Computed values

| Compound | Symmetry | Case | Method | Remark | Result | measured |
|---|---|---|---|---|---|---|
| chalcopyrite CuAlS2 | #122 | - | r2SCAN | - | computed largest energy gap near the Fermi level 2.295 eV; computed HOMO-LUMO gap 2.295 eV | band gap 3.5 eV (chalcopyrite) |
| AuGaSe2 | #84 | - | SevenNet-0 (machine-learned potential) | - | E_form -0.40 eV per atom | - |
| In3AlSb4 | P3m1 | neutral Sb vacancy (site 4 of 4), 32-atom cell, from the pure elements | PBEsol | - | ΔE_f 2.18 eV | - |
| Ir3Ni | #47 | - | PBEsol | - | cell volume per atom 13.2 Å³ per atom | - |
| CaY2HfAs4 | #10 | neutral Y monovacancy (site 1 of 2), 32-atom simulation cell, with respect to the elemental phases | HSE06 | doubtful: it includes the strain energy of another functional's geometry | ΔE_f 6.24 eV | - |
| CoPtNi2 | P4mm | (110) surface, 7.4 Å film | PBEsol | - | surface energy γ 2.48 J/m^2 | - |
| Ni9ZnSi2 | #123 | neutral antisite Ni on the Si sublattice, 48-atom simulation cell, with respect to the elemental phases | r2SCAN | - | ΔE_f 2.06 eV | - |
| Mg3Zn5O8 | #160 | neutral O monovacancy (site 3 of 8), supercell of 48 atoms | HSE06 | - | computed largest energy gap near the Fermi level 0.969 eV; computed HOMO-LUMO gap 0.895 eV | - |
| YB4 | P4/mbm | N substituting for B (site 1 of 3), 1 in 32 | BEEF-vdW | doubtful: it includes the strain energy of another functional's geometry | substitution energy E_sub 2.68 eV | - |
| InGaAlP3 | Cmc21 | (110) surface, 11.6 Å film | HSE06 | - | ionisation energy 5.87 eV | - |
| MgSc2InN | #123 | O dopant on a N site, 1 of 8 replaced | r2SCAN | - | D(E) averaged from about 0.4 eV below to about 0.4 eV above E_F 0.223 states/eV per atom | - |
| Y2Pt6P | #12 | neutral Pt interstitial, 36-atom simulation cell, with respect to the elemental phases | PBEsol | - | ΔE_f 2.54 eV | - |